According to PW6B95-D3(BJ)//ωB97X-D3(BJ), an intermediate of the gas-phase ligand exchange TiH3I + BH3 → TiH4 + BH2I (singlet, with both the old and the new bonds) (remark: not checked against measurements) has a ΔH_298 with respect to the isolated reactants of -109.9 kJ/mol. According to r2SCAN-D4//ωB97X-D3(BJ), the reactant complex of the gas-phase abstraction Ir(cod)Cp + OH → Ir(cyclo[CH2CH2CHCHCH2CHCHCH])Cp + H2O (doublet; cod: 1,5-cyclooctadiene) (remark: not checked against measurements) has a ΔH_298 with respect to the isolated reactants of -74.9 kJ/mol. According to r2SCAN-D4//ωB97X-D3(BJ), the entrance-channel complex of the gas-phase MoO$_2$F$_2$ + SiH(CH$_3$)$_3$ → MoH(O)$_2$F + SiF(CH$_3$)$_3$ exchange reaction (singlet) (remark: not checked against measurements) has a ΔH_298 with respect to the isolated reactants of -21.1 kJ/mol. At the ωB97M-V//ωB97X-D3(BJ) level, the product complex of the gas-phase ligand exchange Rh(Me-amd)(CO)2 + Si2H6 → RhH(CO)2 + CH3NC(CH3)N(CH3)SiH2SiH3 (singlet; Me-amd: N,N'-dimethylacetamidinate) (remark: not checked against measurements) shows a ΔH_298 with respect to the isolated reactants of -47.9 kJ/mol. According to PBE0-D3(BJ)//ωB97X-D3(BJ), the product complex of the gas-phase ligand exchange Ni(acac)2 + AlH(CH3)2 → NiH(acac) + Al(acac)(CH3)2 (triplet; acac: acetylacetonate) (remark: not checked against measurements; a ground state's spin is unsure) has a ΔH_298 with respect to the isolated reactants of -149.5 kJ/mol. At the ωB97M-V//ωB97X-D3(BJ) level, the product complex of the gas-phase abstraction TiF4 + GeH3 → TiF3 + GeH3F (doublet) (remark: not checked against measurements) shows a ΔH_298 with respect to the isolated reactants of -65.8 kJ/mol. At the PW6B95-D3(BJ)//ωB97X-D3(BJ) level, the product complex of the gas-phase protolysis Ni(CH2CHCH2)Cp + HBr → Ni(CH2CHCH2)Br + CpH (singlet) (remark: not checked against measurements) shows a ΔH_298 with respect to the isolated reactants of -48.4 kJ/mol. At the r2SCAN-D4//ωB97X-D3(BJ) (ωB97X-V for some structures) level, the encounter complex in the gas-phase silyl-transfer reaction between ReCl$_5$ and SiH$_4$ yielding Re(SiH$_3$)Cl$_4$ and HCl (triplet) (remark: not checked against measurements; strong spin-orbit coupling is left out) shows a ΔH_298 with respect to the isolated reactants of -2.0 kJ/mol. At the PW6B95-D3(BJ)//ωB97X-D3(BJ) level, the product complex (PC) for TiHCl$_3$ + H$_2$ → TiH$_2$Cl$_2$ + HCl (protolysis, gas phase) (singlet) (remark: not checked against measurements) shows a ΔH_298 with respect to the isolated reactants of 161.7 kJ/mol. According to PBE0-D3(BJ)//ωB97X-D3(BJ), the reactant complex of the gas-phase ligand exchange SiH2(CH3)(N(CH3)2) + AlH3 → SiH3N(CH3)2 + AlH2(CH3) (singlet) (remark: not checked against measurements) has a ΔH_298 with respect to the isolated reactants of -120.5 kJ/mol. At the PBE0-D3(BJ)//ωB97X-D3(BJ) level, the reactant complex of the gas-phase ligand exchange Ni(CH2CHCH2)Cp + Al(N(CH3)2)3 → Ni(N(CH3)2)Cp + Al(CH2CHCH2)(N(CH3)2)2 (singlet) (remark: not checked against measurements) shows a ΔH_298 with respect to the isolated reactants of -30.5 kJ/mol. According to PW6B95-D3(BJ)//ωB97X-D3(BJ), the reactant complex of the gas-phase silylation Cu(P(CH3)3)(acac) + Si2H6 → Cu(P(CH3)3)(SiH3) + SiH3OC(CH3)(CHC(CH3)(O)) (singlet; acac: acetylacetonate) (remark: not checked against measurements) has a ΔH_298 with respect to the isolated reactants of -32.7 kJ/mol. According to ωB97M-V//ωB97X-D3(BJ), the entrance-channel complex of the gas-phase ZrHCl$_3$ + BH$_3$ → ZrH$_2$Cl$_2$ + BH$_2$Cl exchange reaction (singlet) (remark: not checked against measurements) has a ΔH_298 with respect to the isolated reactants of -206.4 kJ/mol. At the ωB97M-V//ωB97X-D3(BJ) level, the product complex for the gas-phase ligand-exchange reaction Mo(CH$_3$)F$_5$ + Al(CH$_3$)$_3$ → Mo(CH$_3$)$_2$F$_4$ + Al(CH$_3$)$_2$F (singlet) (remark: not checked against measurements) shows a ΔH_298 with respect to the isolated reactants of -237.8 kJ/mol. According to PW6B95-D3(BJ)//ωB97X-D3(BJ), the exit-channel complex of the gas-phase protolysis RhF$_6$ + (CH$_3$)$_3$CNH$_2$ ⟶ Rh((CH$_3$)$_3$CNH)F$_5$ + HF (quartet) (remark: not checked against measurements) has a ΔH_298 with respect to the isolated reactants of -258.7 kJ/mol. At the ωB97M-V//ωB97X-D3(BJ) level, the reactant complex of the gas-phase oxidative addition RhCp + H2S → RhHCp(SH) (triplet) (remark: not checked against measurements) shows a ΔH_298 with respect to the isolated reactants of -93.1 kJ/mol.